formula; case; method; remark; initial-state chemical shift of the Ga 1s binding energy from its mean in the defect-free film [eV]; initial-state Ga 1s core-level binding energy shift relative to the same atom in the defect-free structure [eV]
amorphous mixed oxide of indium, gallium and zinc in the atomic proportions 3:2:1; "Ga atom (bonded to 4 O; 3.78 Å from the defect) at an O vacancy holding two H (charge +2; as one H on metal and a hydroxyl; the missing O was bonded to 1 In, 1 Ga and 1 Zn; nearest metals Zn at 1.9 Å, Ga at 1.9 Å, In at 2.3 Å, Ga at 3.3 Å and In at 3.7 Å)"; DFT-r2SCAN; "not checked against measurements; a learned potential made the glass; without the cell's charged background, about 0.2 eV higher per unit of positive charge; with the core hole its sign may differ"; 0.41; 0.02
amorphous mixed oxide of indium, gallium and zinc in the atomic proportions 2:3:1; "Ga atom (bonded to 5 O; 3.06 Å from the defect) at an O vacancy holding two H (charge 0; as two H on metals; the missing O was bonded to 1 In and 2 Ga; nearest metals In at 1.9 Å, Ga at 2.0 Å, Ga at 2.5 Å, Ga at 3.2 Å and Ga at 3.6 Å)"; DFT-r2SCAN; "not checked against measurements; a learned potential made the glass; includes a lasting rearrangement of the glass; with the core hole its sign may differ"; 0.32; -0.01
amorphous gallium zinc oxide with an atomic Ga:Zn ratio of 2:1; "Ga atom (bonded to 4 O; 3.71 Å from the defect) at interstitial H (charge -1; as a hydroxyl; nearest metals Zn at 2.3 Å, Ga at 2.4 Å, Ga at 2.5 Å, Ga at 2.7 Å and Ga at 2.8 Å)"; DFT-r2SCAN; "not checked against measurements; a learned potential made the glass; metals trap two of the electrons; includes a lasting rearrangement of the glass; without the cell's charged background, about 0.2 eV higher per unit of positive charge; with the core hole its sign may differ"; 0.10; 0.03
amorphous gallium zinc oxide with an atomic Ga:Zn ratio of 5:1; "Ga atom (bonded to 4 O; 3.21 Å from the defect) at an O vacancy holding one H (charge +1; as H on metal; the missing O was bonded to 3 Ga; nearest metals Ga at 1.6 Å, Ga at 1.9 Å, Ga at 3.0 Å, Ga at 3.2 Å and Ga at 3.6 Å)"; DFT-r2SCAN; "not checked against measurements; a learned potential made the glass; includes a lasting rearrangement of the glass; without the cell's charged background, about 0.2 eV higher per unit of positive charge; with the core hole its sign may differ"; 0.23; 0.52
amorphous mixed oxide of indium, gallium and zinc in the atomic proportions 1:1:2; "Ga atom (bonded to 4 O; 3.38 Å from the defect) at an O vacancy holding one H (charge -1; as H on metal; the missing O was bonded to 2 Ga and 1 Zn; nearest metals Ga at 1.5 Å, Ga at 1.7 Å, Zn at 2.1 Å, Zn at 3.2 Å and Zn at 3.4 Å)"; DFT-r2SCAN; "not checked against measurements; a learned potential made the glass; metals trap two of the electrons, and in HSE06 such forms are almost never as stable as charge +1; without the cell's charged background, about 0.2 eV higher per unit of positive charge; with the core hole its sign may differ"; 0.01; -0.09
amorphous indium gallium oxide with an atomic In:Ga ratio of 1:5; "Ga atom (bonded to 4 O; 2.38 Å from the defect) at an O vacancy (charge +2; the missing O was bonded to 3 Ga; nearest metals Ga at 2.1 Å, Ga at 2.4 Å, Ga at 3.0 Å, Ga at 3.1 Å and Ga at 3.6 Å)"; DFT-r2SCAN; "not checked against measurements; a learned potential made the glass; includes a lasting rearrangement of the glass; without the cell's charged background, about 0.2 eV higher per unit of positive charge; with the core hole its sign may differ"; 0.29; -0.09
amorphous mixed oxide of indium, gallium and zinc in the atomic proportions 1:2:1; "Ga atom (bonded to 4 O; 3.61 Å from the defect) at an O vacancy (charge +2; the missing O was bonded to 1 In, 1 Ga and 1 Zn; nearest metals Zn at 2.4 Å, Ga at 2.8 Å, In at 2.9 Å, Ga at 3.1 Å and Ga at 3.2 Å)"; DFT-r2SCAN; "not checked against measurements; a learned potential made the glass; without the cell's charged background, about 0.2 eV higher per unit of positive charge; with the core hole its sign may differ"; 0.02; 0.09
amorphous indium gallium oxide with an atomic In:Ga ratio of 3:1; "Ga atom (bonded to 4 O; to 5 O without the defect; 3.59 Å from the defect) at an O vacancy (charge +2; the missing O was bonded to 2 In and 2 Ga; nearest metals Ga at 2.2 Å, Ga at 2.3 Å, In at 2.3 Å, In at 2.4 Å and Ga at 3.6 Å)"; DFT-r2SCAN; "not checked against measurements; a learned potential made the glass; without the cell's charged background, about 0.2 eV higher per unit of positive charge; with the core hole its sign may differ"; 0.05; 0.09
Ga2O3 (amorphous); "Ga atom (bonded to 4 O; 3.53 Å from the defect) at an O vacancy with one H 2.3 Å away (charge -1; as H on metal; the missing O was bonded to 3 Ga; the metals nearest to the vacant site are Ga at 1.0 Å, Ga at 1.7 Å, Ga at 3.0 Å, Ga at 3.5 Å and Ga at 3.6 Å)"; DFT-r2SCAN; "not checked against measurements; a learned potential made the glass; metals trap two of the electrons; includes a lasting rearrangement of the glass; without the cell's charged background, about 0.2 eV higher per unit of positive charge; with the core hole its sign may differ"; 0.27; -0.04
amorphous mixed oxide of indium, gallium and zinc in the atomic proportions 1:4:1; "Ga atom (bonded to 4 O and 1 H; to 5 O without the defect; 1.93 Å from the defect) at an O vacancy holding one H (charge -1; as H on metal; the missing O was bonded to 1 In and 2 Ga; nearest metals Ga at 1.8 Å, Ga at 2.0 Å, In at 2.5 Å, Zn at 3.3 Å and Ga at 3.4 Å)"; DFT-r2SCAN; "not checked against measurements; a learned potential made the glass; it may ionize in a larger cell; metals trap two of the electrons, and in HSE06 such forms are almost never as stable as charge +1; without the cell's charged background, about 0.2 eV higher per unit of positive charge; with the core hole its sign may differ"; -0.04; 0.48
amorphous indium gallium oxide with an atomic In:Ga ratio of 1:1; "Ga atom (bonded to 4 O; 2.84 Å from the defect) at interstitial H (charge -1; as H on metal; nearest metals In at 1.7 Å, Ga at 2.7 Å, In at 2.8 Å, Ga at 2.8 Å and Ga at 3.4 Å)"; DFT-r2SCAN; "not checked against measurements; a learned potential made the glass; usually not the lowest form at this charge; without the cell's charged background, about 0.2 eV higher per unit of positive charge; with the core hole its sign may differ"; 0.18; 0.16
amorphous gallium zinc oxide with an atomic Ga:Zn ratio of 1:2; "Ga atom (with a share of the trapped electrons; neighbours O at 1.90, 1.91 and 1.93 Å; nearest metal Zn at 2.60 Å; 5.35 Å from the defect) at interstitial H (charge -1; as a hydroxyl; nearest metals Zn at 2.5 Å, Zn at 2.6 Å, Ga at 2.7 Å, Zn at 2.7 Å and Ga at 2.7 Å)"; DFT-r2SCAN; "not checked against measurements; a learned potential made the glass; metals trap two of the electrons, and in HSE06 such forms are almost never as stable as charge +1; includes a lasting rearrangement of the glass; without the cell's charged background, about 0.2 eV higher per unit of positive charge; with the core hole its sign may differ"; 0.02; 0.15